First-principles data

transition-state theory on optB88-vdW//r2SCAN+rVV10 gives the reaction [C6H6N]* + Ru(EtCp)2 → EtCp* + [C6H6N]Ru(EtCp)* (Ru(EtCp)2 = bis(ethylcyclopentadienyl)ruthenium) at a full inhibitor layer of aniline (bound by aniline → C6H6N* + ½ H2; 4.5 per nm²), less one molecule per cell, on bare TiN(100) (1.78 nm² cell, gas at 10 Pa) (remark: not checked against measurements; a lower path may exist; from a constrained structure, not a true saddle; with estimated vibrations) a log10 of the reaction probability per collision (250 °C) of -42.8. RPBE on rescaled rev-vdW-DF2 geometries predicts that Zn in place of one Rh atom 5.2 Å below the Rh(110) surface (remark: the same calculation in rev-vdW-DF2 missed its lab check on pure metals) has a substitution energy (Zn taken from solid Zn, Rh returned to solid Rh) of -0.51 eV. rev-vdW-DF2 predicts that Hf substituting for one Ru atom at a depth of 2.2 Å in Ru/Si-terminated RuSi(110) (CsCl structure) has a height of Hf above the clean surface's top atoms of -1.86 Å, a displacement of Hf from the lattice site of 0.35 Å, a distance from Hf to the nearest Ru of 2.58 Å, a distance from Hf to the nearest Si of 2.68 Å, a Bader charge of Hf of 1.36 e and a largest displacement of a host atom of 0.48 Å. HSE06 on r2SCAN+rVV10 geometries gives polar orthorhombic (Pca2_1) ZrO$_2$, Gd on 6.25% of cation sites, Sc on 6.25% of cation sites, compensating O vacancies on 3.12% of O sites (zero stress, one Zr$_{28}$Gd$_2$Sc$_2$O$_{62}$ SQS supercell, best unconstrained minimum-energy path found for switching 32 f.u.) (remark: a more distorted form of the stress-free polar phase is lower; 4f levels left out) a calculated band gap (at the transition state) of 5.23 eV. ωB97X-D3(BJ) predicts that gaseous W(OH)2⁻ (quartet, anion of: dihydroxotungsten) has a zero-point energy of 0.665 eV, a lowest harmonic wavenumber of 19 cm-1 and a highest harmonic wavenumber of 3812 cm-1. DD-r2SCAN predicts that the $\mathrm{C_{Si}}$–$\mathrm{V_{Si}}$ pair in diamond cubic silicon (space group Fd$\bar{3}$m, no. 227) (total magnetization (μB): 1 for q = +1, 0 for q = 0) (remark: the spin is unsure; may be a broken-symmetry spin state; such values missed their lab check) has a vertical emission energy if radiative (electron capture at charge +1) of 0.79 eV, a vertical photoionization energy (electron release from charge 0) of 1.11 eV and a vertical photoionization energy (hole release from charge +1) of 0.36 eV. DFT-PBEsol predicts that the band of the O-H stretch of weakly hydrogen-bonded OH bonded to two Al (the higher in wavenumber of 2 such; 2 modes per cell) at the reacting site after the step O-H* + MoOCl4 → O-MoOCl3* + HCl on hydroxylated α-Al2O3(0001), with 15.3 bridging OH per nm² (1.4 nm² cell) (remark: such values missed their lab check in r2SCAN+rVV10; the product may have lower forms) has a harmonic wavenumber (intensity-weighted mean) of 3530 cm-1. DFT-r2SCAN predicts that an In atom (with a share of the trapped electrons; neighbours O at 2.15, 2.27 and 2.28 Å; nearest metal In at 3.06 Å; 2.64 Å from the defect) at interstitial H (charge -1; as a hydroxyl; nearest metals Ga at 2.3 Å, Zn at 2.4 Å, In at 2.6 Å, Zn at 2.9 Å and In at 3.0 Å) in reduced-density amorphous InGaZnO$_4$ (ρ = 4.75 g cm⁻³) (remark: not checked against measurements; a learned potential made the glass; metals trap two of the electrons, and in HSE06 such forms are almost never as stable as charge +1; without the cell's charged background, about 0.2 eV higher per unit of positive charge; with the core hole its sign may differ) has an initial-state In 1s binding-energy shift (relative to its element's mean in the defect-free film) of 0.08 eV and an initial-state In 1s binding-energy shift (relative to the same atom without the defect) of -0.14 eV. rev-vdW-DF2 predicts that cyclo[C(CC)CCHCHCH](ads) on NiAl(110), Al/Ni-terminated (remark: this method missed its lab check) has a formation energy (against CH4(g) and H2(g)) of 9.61 eV. r2SCAN+rVV10 predicts that $\mathrm{P_{Se}}$ in cristobalite-like germanium diselenide (space group I$\bar{4}$2d, no. 122) has a unpaired electrons (charge +1) of 0.0, a unpaired electrons (charge 0) of 1, a unpaired electrons (charge -1) of 0.0 and a local moment on the P atom (charge 0, in its PAW sphere) of 0.34 μB. r2SCAN+rVV10 gives N$_2$H$_4$-adsorbed α-quartz SiO$_2$ (0001) surface, 9.7 geminal silanol groups/nm² (molecular adsorption, coverage 0.70 nm⁻²) a shortest hydrogen bond (O-H···N, from the surface's H to the acceptor) of 1.60 Å, a largest change in N-H bond length on adsorption of 0.006 Å and a largest change in N-N bond length on adsorption of 0.001 Å. transition-state theory on r2SCAN+rVV10 (no better than guessing on published processes) gives the initial uptake of tricarbonyl(cycloheptatriene)molybdenum after the inhibitor (dimethylamino)trimethylsilane (100 Pa; a full layer wherever it stays) on bare W(110) against amorphous Si$_3$N$_4$ having 4.3 NH$_2$ and 4.3 NH sites per nm² (P$_{prec}$ = 10 Pa) (remark: this method missed its lab check on sticking probabilities; first steps on ideal surfaces, not a film's selectivity; one patch of a glass that a learned potential made; the slab has a lower form; this approach missed its lab check on selectivity; uptake on W(110) is rough) a log10 of the uptake rate on W(110) over that on Si3N4 (150 °C) of -1.4, a log10 of the uptake rate on W(110) over that on Si3N4 (250 °C) of -1.7 and a log10 of the uptake rate on W(110) over that on Si3N4 (350 °C) of -1.9. PBE0-D3(BJ) predicts that the gas-phase reaction SiBrI3 → SiI3 + Br (remark: not checked against measurements) has a reaction enthalpy at 298 K of 336.5 kJ/mol and a reaction entropy at 298 K and 1 bar of 143 J/(mol K). LAK predicts that Heusler YAu$_2$In (crystal structure from r2SCAN) has a product ρλ of resistivity and mean free path (constant mean free path) of 11.9 ×10⁻¹⁶ Ω m². r2SCAN+rVV10//rev-vdW-DF2 predicts that the reaction CH2CHCHC* → CHCHCHC* + H* on Si-terminated NbSi2(10-12) (remark: not checked against measurements) has a reaction energy (each species adsorbed separately) of -0.55 eV. r2SCAN ΔSCF on HSE06 geometries predicts that an added C atom (bonded to 4 C at 1.63 to 1.69 Å; 5.8 Å into the 4H-SiC from the interface at the Si face (0001) of 4H-SiC) at C on Si's site (charge 0; 5.8 Å into the 4H-SiC from the interface at the Si face (0001) of 4H-SiC) in a stack of SiO$_2$ (nitrided) on SiC (4H polytype, polar planes) (remark: atoms' shifts narrowly missed their lab check; one small model of the interface) has a core-level C 1s binding-energy shift (relative to the mean line inside the 4H-SiC without the defect) of 3.29 eV. DFT-PBEsol gives the band of the N-H stretch of weakly hydrogen-bonded NH bonded to two Si (2 modes per cell) at the reacting site before the step N-H* + SiH2I2 → N-SiH2I* + HI on (0001)-oriented β-Si$_3$N$_4$ with 6.0 NH$_2$ and 6.0 NH surface species per nm² (supercell cross-section 1.5 nm²) a mean length of the stretching bonds of 1.040 Å. ωB97M-V/SMD//B3LYP-D4 gives ethylenediamine-promoted hydrolytic cleavage of the Si–N bond of Si(NH$_2$)$_2$(OH)-NHSiH$_3$ (a cluster representing silicon nitride) in water (explicit solvation by 3 further H2O, 1 mol dm⁻³ etchant, by an associative mechanism) (remark: this method missed its lab check; ωB97M-V's Si-N barriers are far below those from measured etch rates) a Gibbs energy barrier at 25 °C (largest rise from the reactants or any minimum reached first) of 65.7 kJ/mol, a log10 of the Eyring rate per bond in s⁻¹ (25 °C, 1 mol/L of etchant) of 1.3 and a log10 of the second-order Eyring rate constant per bond in L mol⁻¹ s⁻¹ (25 °C, dilute limit) of 1.3. r2SCAN+rVV10 gives the reaction GeH3SiH3(g) + H* → SiH3* + GeH4(g) (exchange with a surface group; the two bonds swap partners) at a surface Ge atom next to Ge on H-covered Si(001)-2×1 (2.36 nm² cell) a Si-Ge distance at the transition state (a bond that the reaction forms) of 2.85 Å, a Ge-H distance at the transition state (a bond that the reaction forms) of 1.96 Å, a Si-Ge distance at the transition state (a bond that the reaction breaks) of 2.78 Å, a Ge-H distance at the transition state (a bond that the reaction breaks) of 2.08 Å and a lower bound on the transition state's imaginary frequency of 1022 cm-1. DFT-r2SCAN gives a twin boundary on the (33$\bar{6}$2) plane of WC-structure WC (remark: not checked against measurements) a grain boundary energy of 4.068 J/m² and an excess volume per area of 0.29 Å. HSE06 on r2SCAN+rVV10 geometries predicts that multilayer WSe$_2$ (N = 4, layer sequence AbA CaC AcA CaC) (anion positions in capital letters, lowest atomic plane first) (remark: not checked against measurements) has a valence band maximum relative to the vacuum above (at Γ) of -5.255 eV, a share of the valence band maximum on layer 1 from the bottom of 13 %, a share of the valence band maximum on layer 2 from the bottom of 41 %, a share of the valence band maximum on layer 3 from the bottom of 37 %, a share of the valence band maximum on layer 4 from the bottom of 9 % and a conduction band minimum relative to the vacuum above (at 0.53 of the way from Γ to K) of -3.601 eV. B2GP-PLYP-D3(BJ)//ωB97X-D3(BJ) gives the loss of one Ca atom from Ca(OH) to give OH in the gas phase (remark: not checked against measurements) a bond dissociation energy at 0 K of 3.99 eV. PBE0-D3(BJ) predicts that gaseous ReBr(CO)5 has a Re-Br distance (centre to ligand) of 2.607 Å, a shortest Re-C distance (centre to ligand) of 1.926 Å, a longest Re-C distance (centre to ligand) of 2.002 Å, an intrinsic atomic orbital charge on the central Re of 0.44 e and a Bader charge on the central Re of 1.36 e. r2SCAN-D4/SMD//B3LYP-D4 gives F⁻-mediated splitting of GeH$_3$-SnH$_3$ (GeSn model cluster) at its Ge–Sn bond under aqueous conditions (direct mechanism with no adduct intermediate, 3 additional explicit waters, etchant concentration 1 mol/L) (remark: this method missed its lab check; the change with temperature is unreliable) a log10 of the Eyring rate per bond in s⁻¹ (80 °C, 1 mol/L of etchant) of -7.9. rev-vdW-DF2//r2SCAN+rVV10 gives a full inhibitor layer of benzaldehyde (bound by benzaldehyde → C7H5O* + ½ H2) on bare ruthenium(0001) (2.5 molecules per nm² in a 1.57 nm² surface cell) (remark: r2SCAN+rVV10 missed its lab check on layers' densities and losses) a mean reaction energy per molecule of -2.43 eV and a reaction energy of putting back the most weakly held molecule of -1.20 eV. r2SCAN-D4//ωB97X-D3(BJ) gives the gas-phase ion-pair formation e⁻ + Pt(MeCp)Me → PtMe⁻ + MeCp⁺ + e⁻ (remark: not checked against measurements; a ground state's spin is unsure) a thermochemical threshold energy at 0 K of 8.81 eV. DFT-PBEsol gives cobalt replacing iridium at the 60-degree (1/2)⟨110⟩ dislocation in iridium (space group Fm$\bar{3}$m, no. 225) (Burgers vector b = 1/2⟨110⟩, ξ = ⟨110⟩, glide on (111), linear defect density of 1 per 8.1 Å) a distance from Co to its nearest atom (at the core) of 2.52 Å, a Löwdin charge of Co (at the core) of 0.32 e, a Hirshfeld moment of Co (at the core) of 0.36 μB, a distance of its best site from the core's centre of 4.0 Å and an excess Voronoi volume of its best site in the clean core of -2.1 %. ωB97M-V without VV10//ωB97X-D3(BJ) gives gaseous Ag(Me-amd) (name: (N,N'-dimethylacetamidinato)silver) a dipole moment of 1.63 D. harmonic transition-state theory on r2SCAN+rVV10//rev-vdW-DF2 gives the reaction CH3C(CH)OH* → CH3C(CH)O* + H* on Al/Co-terminated CoAl(110) (remark: the same calculation in rev-vdW-DF2 missed its lab check on barriers; the slab's lower magnetic state isn't used) a log10 of the forward rate constant in s⁻¹ (200 °C) of 9.7, a log10 of the forward rate constant in s⁻¹ (300 °C) of 10.3, a log10 of the forward rate constant in s⁻¹ (400 °C) of 10.7 and a log10 of the backward rate constant in s⁻¹ (300 °C, per site at unit coverages) of 2.6. ωB97M-V without VV10//ωB97X-D3(BJ) gives gaseous SiF(OSiH3) (name: fluoro(siloxo)silicon) (remark: not checked against measurements) a mean static electronic polarizability of 8.57 Å³. ωB97M-V//ωB97X-D3(BJ) predicts that gaseous HfH3Cl (name: chlorotrihydridohafnium) (remark: not checked against measurements) has a vertical ionization energy of 11.16 eV, an adiabatic ionization energy (the cation is rearranged) of 9.07 eV, a vertical electron affinity of 0.50 eV, an adiabatic electron affinity of 0.69 eV and an anion vertical detachment energy of 1.23 eV. r2SCAN+rVV10 gives atomic S on free-standing single-layer MoS$_2$ (surface coverage 0.72 /nm²) a deformation energy of the surface of 0.03 eV, an interaction energy of the deformed adsorbate and surface of -2.05 eV, a nonlocal dispersion term of the adsorption energy of -0.16 eV, a zero-point energy change on adsorption of 0.04 eV and a highest harmonic wavenumber of the adsorbate of 671 cm-1.